Relaxed structures from a DFT study of these cases:
- a 2-atom Zn cluster on α-cristobalite SiO2(101) with 2.4 OSiMe3 and 2.4 OH per nm²
- a single Zn adatom on α-cristobalite SiO2(101) with 2.4 OSiMe3 and 2.4 OH per nm²
- a 3-atom Zn cluster on α-cristobalite SiO2(101) with 2.4 OSiMe3 and 2.4 OH per nm²
- a 4-atom Zn cluster on α-cristobalite SiO2(101) with 2.4 OSiMe3 and 2.4 OH per nm²
- a 5-atom Zn cluster on α-cristobalite SiO2(101) with 2.4 OSiMe3 and 2.4 OH per nm²
- a 6-atom Zn cluster on α-cristobalite SiO2(101) with 2.4 OSiMe3 and 2.4 OH per nm²

They can include metastable forms and reference structures, such as a clean host or a free molecule. Learned potentials proposed many of the starting structures, and made any amorphous part.

A slab (C12H48O64Si36Zn3), relaxed in PBEsol with the first 40 atoms held:
163
Lattice="12.8567 0 0 -2.0524 12.6918 0 0 0 30.6" pbc="T T F"
H 7.08 2.814 2
H 3.353 5.987 2
H -0.375 9.16 2
H 8.755 12.333 2
H 1.73 0.184 2.474
H 10.859 3.357 2.474
H 7.132 6.53 2.474
H 3.405 9.703 2.474
O 5.86 1.102 3.332
O 2.133 4.275 3.332
O 11.262 7.448 3.332
O 7.535 10.621 3.332
Si 6.589 2.542 3.355
Si 2.862 5.715 3.355
Si -0.866 8.888 3.355
Si 8.264 12.061 3.355
Si 2.254 0.294 3.843
O 9.266 0.518 3.774
Si 11.383 3.467 3.843
O 5.539 3.691 3.774
Si 7.656 6.64 3.843
O 1.812 6.864 3.774
Si 3.929 9.813 3.843
O 10.942 10.037 3.774
O 0 2.816 3.898
O 9.129 5.989 3.898
O 5.402 9.162 3.898
O 1.675 12.335 3.898
Si 5.232 0.017 4.345
O 2.383 1.84 4.29
Si 1.505 3.19 4.345
O 11.512 5.013 4.29
Si 10.634 6.363 4.345
O 7.785 8.186 4.29
Si 6.907 9.536 4.345
O 4.058 11.358 4.29
O 7.806 2.577 4.414
O 4.078 5.75 4.414
O 0.351 8.923 4.414
O 9.48 12.096 4.414
Si 9.105 1.722 4.845
O 10.417 2.672 4.883
Si 5.378 4.889 4.858
O 6.686 5.846 4.883
Si 1.653 8.066 4.855
O 2.961 9.021 4.883
Si 10.779 11.235 4.865
O -0.767 12.19 4.882
O 5.288 0.636 5.847
O 10.68 6.995 5.843
O 1.541 3.803 5.856
O 6.914 10.137 5.866
O 8.867 1.13 6.329
O 5.167 4.279 6.345
O 1.452 7.482 6.352
O 10.569 10.652 6.365
O 9.545 5.097 7.235
Si 4.849 0.22 7.35
O 0.486 1.894 7.309
Si 10.223 6.568 7.339
O 2.124 11.435 7.285
Si 1.122 3.383 7.366
O 5.831 8.27 7.356
Si 6.495 9.747 7.39
O 11.091 0.576 7.651
Si 9.603 1.196 7.768
O 7.357 3.713 7.756
Si 5.858 4.327 7.814
O 3.619 6.934 7.804
Si 2.12 7.537 7.829
O -0.118 10.116 7.793
O 3.731 1.257 7.9
O 9.122 7.61 7.907
Si -1.631 10.693 7.852
O 0.005 4.404 7.953
O 5.415 10.798 7.996
Si 12.537 0.905 8.316
O 9.729 2.714 8.336
Si 8.848 4.075 8.289
O 11.489 6.596 8.347
Si 1.373 10.45 8.334
O 6.107 0.288 8.365
O 2.391 3.457 8.371
O 5.97 5.849 8.365
Si 5.111 7.229 8.376
O 2.188 9.052 8.421
O 7.778 9.805 8.379
O -1.554 12.204 8.447
O 8.733 0.322 8.803
O 4.978 3.436 8.84
O 1.231 6.628 8.823
Si 3.626 2.539 8.893
Si -0.113 5.724 8.894
Si 8.998 8.881 8.915
O 10.358 9.769 8.859
Si 5.325 12.131 8.921
O 12.41 1.519 9.817
O 8.867 4.658 9.809
O 1.376 11.082 9.847
H 12.045 2.417 9.904
O 5.146 7.726 9.919
H 1.115 12.018 9.944
H 8.333 5.45 9.996
H 4.463 8.348 10.272
O 3.381 1.993 10.393
O -0.324 5.286 10.436
O 8.752 8.359 10.415
O 5.153 11.814 10.497
H 0.006 8.344 10.686
H 7.684 2.33 10.793
H 11.114 8.098 10.927
H 6 1.843 11.108
H 9.975 0.593 11.28
H 6.677 6.193 11.324
H 6.414 9.94 11.313
H 3.732 4.945 11.377
C -0.755 7.962 11.388
C 7.024 1.817 11.511
H 0.827 3.497 11.528
Zn 2.891 9.475 11.627
Si 7.605 0.073 11.832
Si -0.34 6.205 11.844
Si 3.117 2.59 11.942
H 5.138 4.004 11.92
Si 8.064 8.152 11.922
H 0.794 1.785 12.014
H 8.237 5.627 12.033
H 2.1 6.64 11.952
Zn -1.212 11.497 12.044
C 9.449 0.106 12.117
C 4.066 4.185 12.101
C 7.453 6.398 12.081
C 1.284 2.756 12.203
C 6.631 9.308 12.186
H -0.713 8.597 12.292
H 7.829 11.796 12.251
H 7.043 2.405 12.444
H 5.713 8.739 12.407
H 10.283 5.352 12.533
C 1.337 6.255 12.649
H 3.302 0.338 12.98
H 9.662 0.688 13.03
H 1.672 5.281 13.028
C 11.294 5.363 12.968
H 9.827 9.5 13.046
H 6.839 9.969 13.042
H 4.846 1.231 13.13
H 11.605 4.317 13.121
H 3.959 4.617 13.11
H 6.964 6.296 13.064
H 3.592 11.881 13.101
C 3.752 1.334 13.159
H 1.069 3.049 13.244
C 9.347 8.521 13.225
H 10.135 7.758 13.281
Zn 1.002 10.384 13.297
C 4.672 12.009 13.294
H 1.292 6.958 13.499
H 5.083 11.017 13.539
H 11.248 5.848 13.956
H 3.465 1.631 14.182
H 8.85 8.57 14.208
H 4.776 12.651 14.185

A slab (C12H48O64Si36Zn3), relaxed in rev-vdW-DF2 with the first 40 atoms held:
163
Lattice="12.8567 0 0 -2.0524 12.6918 0 0 0 30.6" pbc="T T F"
H 7.08 2.814 2
H 3.353 5.987 2
H -0.375 9.16 2
H 8.755 12.333 2
H 1.73 0.184 2.474
H 10.859 3.357 2.474
H 7.132 6.53 2.474
H 3.405 9.703 2.474
O 5.86 1.102 3.332
O 2.133 4.275 3.332
O 11.262 7.448 3.332
O 7.535 10.621 3.332
Si 6.589 2.542 3.355
Si 2.862 5.715 3.355
Si -0.866 8.888 3.355
Si 8.264 12.061 3.355
Si 2.254 0.294 3.843
O 9.266 0.518 3.774
Si 11.383 3.467 3.843
O 5.539 3.691 3.774
Si 7.656 6.64 3.843
O 1.812 6.864 3.774
Si 3.929 9.813 3.843
O 10.942 10.037 3.774
O 0 2.816 3.898
O 9.129 5.989 3.898
O 5.402 9.162 3.898
O 1.675 12.335 3.898
Si 5.232 0.017 4.345
O 2.383 1.84 4.29
Si 1.505 3.19 4.345
O 11.512 5.013 4.29
Si 10.634 6.363 4.345
O 7.785 8.186 4.29
Si 6.907 9.536 4.345
O 4.058 11.358 4.29
O 7.806 2.577 4.414
O 4.078 5.75 4.414
O 0.351 8.923 4.414
O 9.48 12.096 4.414
Si 9.104 1.72 4.849
O 10.419 2.671 4.892
Si 5.377 4.886 4.864
O 6.688 5.846 4.892
Si 1.65 8.063 4.862
O 2.964 9.018 4.893
Si 10.778 11.231 4.872
O -0.766 12.189 4.893
O 5.291 0.642 5.846
O 10.687 7.006 5.842
O 1.551 3.811 5.856
O 6.912 10.144 5.869
O 8.858 1.108 6.326
O 5.167 4.262 6.349
O 1.431 7.465 6.354
O 10.561 10.627 6.367
O 9.533 5.092 7.204
Si 4.814 0.217 7.337
O 0.459 1.894 7.284
Si 10.203 6.572 7.331
O 5.801 8.256 7.322
O 2.086 11.429 7.254
Si 1.099 3.387 7.359
Si 6.46 9.741 7.385
O 11.083 0.528 7.662
Si 9.597 1.167 7.766
O 7.358 3.687 7.781
Si 5.857 4.306 7.823
O 3.602 6.882 7.791
Si 2.109 7.517 7.83
O -0.133 10.06 7.816
O 3.685 1.262 7.859
O -0.03 4.417 7.916
O 9.087 7.614 7.881
Si -1.641 10.665 7.86
O 5.36 10.785 7.984
Si 12.538 0.885 8.302
O 9.746 2.694 8.319
Si 8.865 4.061 8.275
Si 1.369 10.43 8.324
O 6.056 0.284 8.379
O 2.351 3.458 8.394
O 5.973 5.837 8.368
O 11.451 6.599 8.37
Si 5.095 7.209 8.352
O 2.213 9.041 8.406
O 7.722 9.794 8.409
O -1.531 12.191 8.429
O 8.7 0.305 8.791
O 4.957 3.418 8.839
O 1.206 6.629 8.837
Si 3.596 2.525 8.883
Si -0.141 5.717 8.892
Si 8.958 8.868 8.92
O 10.316 9.77 8.873
Si 5.283 12.12 8.917
O 12.424 1.509 9.806
O 8.925 4.669 9.789
O 1.389 11.081 9.831
H 12.027 2.392 9.903
O 5.112 7.738 9.891
H 1.081 12 9.944
H 8.396 5.463 9.976
H 4.437 8.371 10.213
O 3.367 1.95 10.38
O -0.336 5.241 10.427
O 8.716 8.303 10.411
O 5.131 11.812 10.501
H 7.787 2.327 10.677
H -0.055 8.288 10.721
H 11.053 8.011 10.905
H 6.097 1.897 11.02
H 10.028 0.574 11.146
H 3.61 4.974 11.169
H 6.631 6.098 11.229
H 6.328 9.846 11.249
C 7.122 1.861 11.418
C -0.833 7.895 11.399
H 0.791 3.41 11.52
H 5.082 4.127 11.7
Si 7.664 0.106 11.791
Zn 2.766 9.469 11.788
Si 3.129 2.628 11.906
C 4.014 4.277 11.921
Si -0.421 6.131 11.857
Si 7.986 8.08 11.903
C 9.528 0.086 11.995
C 7.348 6.325 12.032
Zn -1.411 11.537 12.002
H 0.847 1.725 12.078
H 8.132 5.556 12.059
H 2.027 6.537 12.082
H 7.888 11.764 12.09
C 1.293 2.722 12.213
C 6.576 9.273 12.151
H 7.162 2.487 12.325
H -0.829 8.532 12.298
H 10.201 5.176 12.391
H 5.667 8.733 12.456
C 1.222 6.194 12.748
H 9.802 0.644 12.906
H 3.936 4.768 12.904
C 11.175 5.227 12.898
H 3.51 0.444 13.032
H 6.789 6.243 12.979
H 6.828 9.983 12.95
H 11.521 4.194 13.057
C 3.864 1.478 13.179
H 4.959 1.474 13.162
H 1.089 3.046 13.245
H 1.522 5.239 13.192
H 9.673 9.413 13.158
H 3.689 12.007 13.17
H 10.044 7.679 13.308
C 9.23 8.411 13.262
C 4.77 12.133 13.325
H 1.139 6.933 13.564
H 5.177 11.159 13.627
Zn 0.837 10.368 13.785
H 11.035 5.689 13.887
H 6.96 0.141 14.165
H 3.542 1.791 14.185
H 8.695 8.384 14.226

A slab (C12H48O64Si36Zn3), relaxed in PBEsol with the first 40 atoms held:
163
Lattice="12.8567 0 0 -2.0524 12.6918 0 0 0 30.6" pbc="T T F"
H 7.08 2.814 2
H 3.353 5.987 2
H -0.375 9.16 2
H 8.755 12.333 2
H 1.73 0.184 2.474
H 10.859 3.357 2.474
H 7.132 6.53 2.474
H 3.405 9.703 2.474
O 5.86 1.102 3.332
O 2.133 4.275 3.332
O 11.262 7.448 3.332
O 7.535 10.621 3.332
Si 6.589 2.542 3.355
Si 2.862 5.715 3.355
Si -0.866 8.888 3.355
Si 8.264 12.061 3.355
Si 2.254 0.294 3.843
O 9.266 0.518 3.774
Si 11.383 3.467 3.843
O 5.539 3.691 3.774
Si 7.656 6.64 3.843
O 1.812 6.864 3.774
Si 3.929 9.813 3.843
O 10.942 10.037 3.774
O 0 2.816 3.898
O 9.129 5.989 3.898
O 5.402 9.162 3.898
O 1.675 12.335 3.898
Si 5.232 0.017 4.345
O 2.383 1.84 4.29
Si 1.505 3.19 4.345
O 11.512 5.013 4.29
Si 10.634 6.363 4.345
O 7.785 8.186 4.29
Si 6.907 9.536 4.345
O 4.058 11.358 4.29
O 7.806 2.577 4.414
O 4.078 5.75 4.414
O 0.351 8.923 4.414
O 9.48 12.096 4.414
Si 9.105 1.72 4.849
Si 1.65 8.068 4.849
O 10.416 2.671 4.883
Si 5.379 4.89 4.86
O 6.688 5.845 4.882
O 2.964 9.016 4.882
Si 10.78 11.234 4.865
O -0.768 12.192 4.882
O 10.68 6.987 5.845
O 5.287 0.63 5.851
O 1.521 3.797 5.863
O 6.953 10.148 5.856
O 8.871 1.124 6.334
O 1.409 7.489 6.338
O 5.175 4.299 6.356
O 10.587 10.643 6.366
O 0.506 1.871 7.323
O 9.644 5.047 7.272
O 5.924 8.2 7.276
O 2.15 11.389 7.255
Si 4.868 0.174 7.351
Si 1.142 3.361 7.383
Si 10.281 6.537 7.351
Si 6.544 9.695 7.361
O 3.65 6.936 7.619
O 11.101 0.569 7.657
O 7.384 3.774 7.738
Si 9.598 1.153 7.781
Si 5.867 4.328 7.826
Si 2.151 7.52 7.776
O -0.091 10.099 7.797
O 3.757 1.194 7.944
Si -1.605 10.67 7.851
O 0.036 4.356 8.041
O 9.164 7.546 7.951
O 5.419 10.696 7.969
O 6.144 0.217 8.349
Si 12.549 0.882 8.323
O 2.444 3.423 8.346
Si 8.876 4.06 8.31
O 11.576 6.6 8.319
Si 5.1 7.229 8.285
Si 1.41 10.418 8.332
O 9.686 2.657 8.389
O 5.906 5.832 8.444
O 2.229 9.017 8.409
O 7.811 9.756 8.366
O -1.545 12.179 8.456
O 8.754 0.219 8.79
O 5.029 3.375 8.829
O 1.331 6.57 8.787
Si 3.662 2.504 8.901
Si -0.049 5.727 8.915
Si 9.033 8.844 8.923
O 10.386 9.739 8.853
Si 5.343 12.031 8.896
O 12.429 1.482 9.833
O 8.885 4.641 9.829
O 4.972 7.853 9.784
O 1.452 11.045 9.835
H 12.032 2.365 9.931
H 4.598 8.748 9.86
H 8.468 5.505 9.993
H 1.09 11.94 9.963
O 3.411 2.007 10.414
O 8.768 8.347 10.427
O 5.16 11.616 10.445
O -0.26 5.419 10.489
H 0.175 8.552 10.484
H 7.68 2.068 10.942
H 11.329 8.246 10.906
H 5.966 1.628 11.142
C -0.494 8.179 11.275
H 2.446 6.734 11.371
H 9.898 0.118 11.486
H 1.008 3.715 11.507
C 6.964 1.549 11.599
H 4.114 4.84 11.596
H 6.398 9.788 11.641
H 7.27 5.876 11.844
Si 0.009 6.464 11.789
Zn -1.409 11.819 11.886
Si 5.418 12.469 11.872
H 0.773 2.035 12.048
Si 3.173 2.554 11.981
H 5.782 8.158 11.964
Si 8.247 8.156 11.999
H 9.033 5.757 12.113
H -0.385 8.879 12.127
C 1.374 2.949 12.207
H 5.352 3.695 12.166
C 1.815 6.516 12.246
C 6.557 8.883 12.244
C 4.302 4.004 12.285
C 7.229 12.445 12.323
C 8.13 6.331 12.367
H 6.95 2.093 12.558
H 7.59 11.446 12.609
H 2.164 5.58 12.703
H 3.032 0.238 12.827
H 9.626 10.046 12.84
H 3.335 11.506 12.823
H 1.969 7.328 12.978
C 3.583 1.15 13.13
H 10.795 5.855 13.055
H 10.446 8.49 13.148
C 9.468 8.991 13.14
H 9.456 0.427 13.179
H 4.653 0.902 13.159
H 1.188 3.299 13.236
C 11.88 5.803 13.224
C 4.378 11.612 13.159
H 4.174 4.381 13.312
H 6.426 9.145 13.305
H -0.714 4.751 13.419
H 7.947 6.2 13.448
H 4.77 10.602 13.356
H -0.747 6.383 14.134
Zn -0.296 10.806 14.143
H 4.379 12.167 14.11
H 3.263 1.402 14.154
H 9.074 8.988 14.17
Zn 10.549 12.583 14.32

A slab (C12H48O64Si36Zn3), relaxed in rev-vdW-DF2 with the first 40 atoms held:
163
Lattice="12.8567 0 0 -2.0524 12.6918 0 0 0 30.6" pbc="T T F"
H 7.08 2.814 2
H 3.353 5.987 2
H -0.375 9.16 2
H 8.755 12.333 2
H 1.73 0.184 2.474
H 10.859 3.357 2.474
H 7.132 6.53 2.474
H 3.405 9.703 2.474
O 5.86 1.102 3.332
O 2.133 4.275 3.332
O 11.262 7.448 3.332
O 7.535 10.621 3.332
Si 6.589 2.542 3.355
Si 2.862 5.715 3.355
Si -0.866 8.888 3.355
Si 8.264 12.061 3.355
Si 2.254 0.294 3.843
O 9.266 0.518 3.774
Si 11.383 3.467 3.843
O 5.539 3.691 3.774
Si 7.656 6.64 3.843
O 1.812 6.864 3.774
Si 3.929 9.813 3.843
O 10.942 10.037 3.774
O 0 2.816 3.898
O 9.129 5.989 3.898
O 5.402 9.162 3.898
O 1.675 12.335 3.898
Si 5.232 0.017 4.345
O 2.383 1.84 4.29
Si 1.505 3.19 4.345
O 11.512 5.013 4.29
Si 10.634 6.363 4.345
O 7.785 8.186 4.29
Si 6.907 9.536 4.345
O 4.058 11.358 4.29
O 7.806 2.577 4.414
O 4.078 5.75 4.414
O 0.351 8.923 4.414
O 9.48 12.096 4.414
Si 9.104 1.718 4.854
O 10.418 2.672 4.893
Si 5.378 4.888 4.865
O 6.689 5.846 4.892
Si 1.649 8.065 4.856
O 2.965 9.015 4.892
Si 10.78 11.231 4.874
O -0.766 12.192 4.892
O 5.278 0.639 5.85
O 10.675 7.008 5.84
O 1.524 3.81 5.862
O 6.942 10.157 5.858
O 8.866 1.104 6.332
O 1.406 7.469 6.342
O 5.172 4.279 6.357
O 10.587 10.626 6.373
O 9.589 5.077 7.244
Si 4.82 0.199 7.344
O 0.466 1.889 7.307
Si 10.233 6.569 7.339
O 5.859 8.227 7.274
O 2.099 11.408 7.26
Si 1.103 3.383 7.377
Si 6.488 9.724 7.359
O 11.089 0.523 7.68
O 3.63 6.878 7.663
Si 9.594 1.144 7.781
O 7.374 3.721 7.766
Si 5.863 4.311 7.831
Si 2.138 7.503 7.79
O 3.696 1.232 7.898
O 9.107 7.592 7.912
O -0.111 10.054 7.851
Si -1.618 10.66 7.87
O 5.358 10.742 7.937
O -0.02 4.39 7.995
Si 12.546 0.876 8.32
Si 8.878 4.053 8.295
O 11.512 6.63 8.335
Si 5.093 7.212 8.293
Si 1.403 10.405 8.345
O 6.083 0.261 8.362
O 9.725 2.666 8.351
O 2.383 3.452 8.379
O 5.945 5.833 8.417
O 2.254 9.016 8.39
O 7.736 9.785 8.396
O -1.518 12.185 8.442
O 8.71 0.251 8.796
O 4.985 3.393 8.835
O 1.275 6.591 8.807
Si 3.614 2.517 8.894
Si -0.107 5.74 8.907
Si 8.969 8.865 8.925
O 10.323 9.769 8.873
Si 5.289 12.066 8.889
O 12.434 1.49 9.831
O 8.919 4.642 9.816
O 4.992 7.816 9.807
H 12.004 2.356 9.933
H 4.555 8.678 9.92
O 1.475 11.022 9.857
H 8.45 5.473 9.997
H 1.084 11.898 10.018
O 3.38 1.99 10.406
O 8.699 8.324 10.419
O 5.115 11.659 10.444
O -0.322 5.399 10.475
H 0.006 8.525 10.474
H 7.737 2.133 10.803
H 11.161 8.2 10.876
H 6.015 1.738 11.008
H 3.952 4.98 11.261
C -0.67 8.152 11.259
H 9.895 0.188 11.366
H 0.951 3.688 11.444
C 7.006 1.66 11.477
H 2.299 6.801 11.488
H 6.307 9.803 11.456
H 6.957 5.938 11.574
H 5.303 3.961 11.804
Si -0.147 6.443 11.794
Si 5.423 12.575 11.83
Si 3.188 2.683 11.928
C 4.253 4.222 12
Si 8.086 8.118 11.962
Zn -1.396 11.81 11.987
H 0.816 2.054 12.126
H 8.628 5.643 12.147
H -0.585 8.853 12.104
C 1.372 3.003 12.192
C 7.753 6.299 12.247
H 5.627 8.324 12.159
C 6.473 9.023 12.208
C 7.254 12.537 12.231
C 1.638 6.578 12.339
H 6.996 2.251 12.407
H 7.617 11.542 12.519
H 2.009 5.678 12.841
H 3.336 11.704 12.843
H 10.601 5.667 12.873
H 3.305 0.451 13.005
H 4.202 4.69 12.996
H 1.721 7.418 13.048
H 9.582 9.83 12.96
H 9.518 0.532 13.068
C 3.738 1.443 13.211
H 1.197 3.428 13.193
C 11.66 5.718 13.16
H 10.267 8.207 13.215
C 9.332 8.781 13.193
H 6.471 9.496 13.201
C 4.38 11.801 13.174
H 4.827 1.333 13.264
H 7.369 6.179 13.275
H 11.991 4.696 13.394
H 4.742 10.795 13.424
H 11.737 6.318 14.08
H 4.393 12.404 14.095
H 3.38 1.758 14.204
H 8.894 8.758 14.204
Zn -0.007 10.711 14.324
Zn 10.637 12.568 14.659

A slab (C12H48O64Si36Zn4), relaxed in r2SCAN+rVV10 with the first 40 atoms held:
164
Lattice="12.8567 0 0 -2.0524 12.6918 0 0 0 30.6" pbc="T T F"
H 7.08 2.814 2
H 3.353 5.987 2
H -0.375 9.16 2
H 8.755 12.333 2
H 1.73 0.184 2.474
H 10.859 3.357 2.474
H 7.132 6.53 2.474
H 3.405 9.703 2.474
O 5.86 1.102 3.332
O 2.133 4.275 3.332
O 11.262 7.448 3.332
O 7.535 10.621 3.332
Si 6.589 2.542 3.355
Si 2.862 5.715 3.355
Si -0.866 8.888 3.355
Si 8.264 12.061 3.355
Si 2.254 0.294 3.843
O 9.266 0.518 3.774
Si 11.383 3.467 3.843
O 5.539 3.691 3.774
Si 7.656 6.64 3.843
O 1.812 6.864 3.774
Si 3.929 9.813 3.843
O 10.942 10.037 3.774
O 0 2.816 3.898
O 9.129 5.989 3.898
O 5.402 9.162 3.898
O 1.675 12.335 3.898
Si 5.232 0.017 4.345
O 2.383 1.84 4.29
Si 1.505 3.19 4.345
O 11.512 5.013 4.29
Si 10.634 6.363 4.345
O 7.785 8.186 4.29
Si 6.907 9.536 4.345
O 4.058 11.358 4.29
O 7.806 2.577 4.414
O 4.078 5.75 4.414
O 0.351 8.923 4.414
O 9.48 12.096 4.414
Si 9.105 1.724 4.834
Si 5.377 4.892 4.847
Si 1.649 8.069 4.84
O 10.411 2.672 4.866
O 6.682 5.845 4.866
O 2.957 9.016 4.866
Si 10.778 11.235 4.855
O -0.774 12.19 4.865
O 5.282 0.628 5.839
O 10.674 7.005 5.827
O 6.93 10.148 5.849
O 1.525 3.799 5.852
O 8.885 1.126 6.309
O 5.179 4.294 6.332
O 1.432 7.485 6.324
O 10.588 10.641 6.346
O 9.608 5.06 7.199
O 2.128 11.393 7.243
Si 4.843 0.174 7.324
O 0.504 1.87 7.291
Si 10.247 6.543 7.312
O 5.877 8.217 7.263
Si 6.509 9.703 7.345
Si 1.129 3.358 7.358
O 11.103 0.583 7.653
Si 9.604 1.163 7.748
O 7.376 3.761 7.723
O 3.633 6.929 7.679
Si 5.865 4.317 7.796
Si 2.135 7.515 7.774
O -0.109 10.095 7.788
Si -1.619 10.662 7.831
O 3.734 1.202 7.886
O 9.136 7.551 7.907
O 0.018 4.354 7.988
O 5.4 10.709 7.96
Si 8.874 4.066 8.249
O 6.113 0.222 8.317
Si 12.559 0.879 8.293
O 9.685 2.671 8.334
O 2.419 3.417 8.328
O 11.533 6.58 8.279
Si 5.105 7.219 8.278
O 7.777 9.748 8.338
Si 1.39 10.414 8.308
O 5.914 5.825 8.389
O 2.2 9.015 8.386
O -1.556 12.172 8.415
O 8.733 0.234 8.724
O 1.276 6.572 8.749
Si 3.646 2.499 8.847
O 5.005 3.371 8.775
O 10.35 9.733 8.807
Si -0.089 5.716 8.86
Si 9.003 8.844 8.879
Si 5.324 12.06 8.853
O 8.917 4.691 9.744
O 12.466 1.497 9.79
O 5.056 7.821 9.784
O 1.427 11.052 9.799
H 12.09 2.375 9.899
H 8.491 5.541 9.894
H 4.669 8.692 9.917
H 1.091 11.945 9.926
O 3.414 1.984 10.352
O -0.319 5.394 10.418
O 8.729 8.332 10.37
H -0.034 8.49 10.383
O 5.168 11.719 10.417
H 7.79 2.173 10.562
H 6.112 1.791 10.95
H 11.165 8.192 10.903
H 10.026 0.287 11.131
H 3.956 4.949 11.135
C -0.65 8.135 11.214
C 7.136 1.741 11.325
H 0.972 3.588 11.419
H 6.905 6.023 11.429
H 2.284 6.896 11.367
H 6.389 9.859 11.36
H 5.316 3.965 11.674
Si -0.118 6.427 11.721
Si 5.587 12.682 11.72
Si 3.241 2.669 11.862
C 4.275 4.221 11.885
Si 8.107 8.129 11.895
H -0.506 8.841 12.038
C 7.427 12.632 12.01
H 0.907 1.978 12.134
H 8.517 5.643 12.072
C 7.676 6.334 12.14
C 6.555 9.125 12.148
H 7.209 2.383 12.207
C 1.43 2.937 12.165
C 1.675 6.523 12.195
H 5.678 8.476 12.188
H 7.788 11.634 12.26
H 2.084 5.566 12.515
H 9.741 0.603 12.841
H 4.244 4.717 12.859
H 10.668 5.667 12.86
H 9.701 9.718 12.923
H 3.588 11.913 12.944
H 3.436 0.468 12.985
H 1.79 7.224 13.029
H 4.954 1.368 13.098
C 3.87 1.462 13.126
C 11.73 5.704 13.106
H 7.24 6.222 13.137
C 9.379 8.694 13.131
H 6.623 9.66 13.098
H 1.266 3.379 13.151
H 10.266 8.063 13.15
C 4.651 11.996 13.173
H 12.057 4.682 13.314
H 5.011 10.999 13.425
H -1.01 6.286 14.023
H 3.592 1.801 14.128
H 8.938 8.681 14.132
H 4.756 12.626 14.06
Zn 2.23 9.64 14.607
Zn 2.671 7.509 16.018
Zn 4.179 9.597 16.291
Zn 1.748 9.637 17.16

A slab (C12H48O64Si36Zn4), relaxed in r2SCAN+rVV10 with the first 40 atoms held:
164
Lattice="12.8567 0 0 -2.0524 12.6918 0 0 0 30.6" pbc="T T F"
H 7.08 2.814 2
H 3.353 5.987 2
H -0.375 9.16 2
H 8.755 12.333 2
H 1.73 0.184 2.474
H 10.859 3.357 2.474
H 7.132 6.53 2.474
H 3.405 9.703 2.474
O 5.86 1.102 3.332
O 2.133 4.275 3.332
O 11.262 7.448 3.332
O 7.535 10.621 3.332
Si 6.589 2.542 3.355
Si 2.862 5.715 3.355
Si -0.866 8.888 3.355
Si 8.264 12.061 3.355
Si 2.254 0.294 3.843
O 9.266 0.518 3.774
Si 11.383 3.467 3.843
O 5.539 3.691 3.774
Si 7.656 6.64 3.843
O 1.812 6.864 3.774
Si 3.929 9.813 3.843
O 10.942 10.037 3.774
O 0 2.816 3.898
O 9.129 5.989 3.898
O 5.402 9.162 3.898
O 1.675 12.335 3.898
Si 5.232 0.017 4.345
O 2.383 1.84 4.29
Si 1.505 3.19 4.345
O 11.512 5.013 4.29
Si 10.634 6.363 4.345
O 7.785 8.186 4.29
Si 6.907 9.536 4.345
O 4.058 11.358 4.29
O 7.806 2.577 4.414
O 4.078 5.75 4.414
O 0.351 8.923 4.414
O 9.48 12.096 4.414
Si 9.104 1.723 4.834
Si 5.377 4.892 4.847
Si 1.649 8.069 4.84
O 10.411 2.672 4.866
O 6.682 5.845 4.867
O 2.957 9.017 4.866
Si 10.778 11.235 4.855
O -0.773 12.19 4.866
O 5.281 0.627 5.839
O 10.674 7.004 5.827
O 6.931 10.146 5.85
O 1.524 3.799 5.852
O 8.884 1.126 6.309
O 5.18 4.295 6.333
O 1.432 7.486 6.324
O 10.588 10.641 6.346
O 9.604 5.061 7.198
O 2.125 11.394 7.243
Si 4.841 0.175 7.324
O 0.502 1.87 7.292
Si 10.244 6.544 7.311
O 5.875 8.219 7.263
Si 6.507 9.704 7.346
Si 1.126 3.359 7.358
O 11.101 0.582 7.654
Si 9.602 1.163 7.749
O 7.375 3.762 7.727
O 3.632 6.93 7.679
Si 5.864 4.319 7.798
Si 2.134 7.516 7.775
O -0.109 10.095 7.788
Si -1.62 10.663 7.831
O 3.732 1.204 7.886
O 9.133 7.553 7.903
O 0.015 4.354 7.988
O 5.398 10.711 7.958
O 6.111 0.222 8.317
Si 12.557 0.879 8.293
O 9.683 2.672 8.333
O 2.416 3.417 8.329
Si 8.873 4.068 8.251
O 11.529 6.58 8.28
Si 5.103 7.22 8.279
O 7.774 9.746 8.341
Si 1.389 10.415 8.309
O 5.914 5.827 8.388
O 2.199 9.016 8.384
O -1.556 12.173 8.414
O 8.73 0.236 8.725
O 1.273 6.573 8.748
Si 3.644 2.501 8.848
O 5.003 3.373 8.776
O 10.349 9.734 8.807
Si -0.092 5.717 8.86
Si 9.002 8.843 8.879
Si 5.322 12.059 8.853
O 8.918 4.692 9.746
O 12.466 1.497 9.791
O 5.055 7.823 9.785
O 1.428 11.055 9.8
H 12.087 2.374 9.9
H 8.502 5.546 9.897
H 4.666 8.693 9.918
H 1.093 11.949 9.926
O 3.41 1.984 10.352
O -0.32 5.396 10.419
O 8.732 8.326 10.369
H -0.023 8.492 10.378
O 5.164 11.716 10.417
H 7.767 2.168 10.558
H 11.177 8.198 10.901
H 6.094 1.782 10.958
H 10.016 0.287 11.132
H 3.962 4.944 11.151
C -0.637 8.139 11.21
C 7.12 1.736 11.326
H 2.3 6.821 11.325
H 0.974 3.595 11.415
H 6.908 6.022 11.424
H 6.402 9.866 11.355
H 5.318 3.954 11.686
Si -0.108 6.43 11.719
Si 5.578 12.68 11.722
Si 3.236 2.665 11.865
C 4.277 4.211 11.897
Si 8.109 8.128 11.894
H -0.491 8.845 12.033
C 7.418 12.64 12.015
H 0.897 1.987 12.136
H 8.512 5.641 12.087
C 7.672 6.335 12.142
C 6.562 9.131 12.144
H 7.198 2.38 12.207
C 1.426 2.943 12.164
C 1.689 6.522 12.18
H 5.681 8.487 12.182
H 7.783 11.647 12.277
H 2.081 5.584 12.569
H 9.728 0.623 12.837
H 4.246 4.702 12.873
H 10.678 5.694 12.876
H 9.705 9.717 12.919
H 3.58 11.898 12.938
H 3.42 0.455 12.971
H 1.822 7.281 12.958
C 3.854 1.447 13.124
H 4.938 1.352 13.103
H 1.264 3.39 13.148
C 11.743 5.716 13.11
H 7.223 6.229 13.135
H 10.271 8.063 13.146
C 9.384 8.693 13.128
H 6.63 9.666 13.093
C 4.642 11.989 13.172
H 12.058 4.689 13.311
H 5.008 10.994 13.427
H -0.979 6.294 14.029
H 3.569 1.778 14.126
H 8.944 8.681 14.129
H 4.738 12.62 14.059
Zn 2.305 9.64 14.628
Zn 2.601 7.446 15.977
Zn 4.276 9.393 16.264
Zn 1.876 9.609 17.184
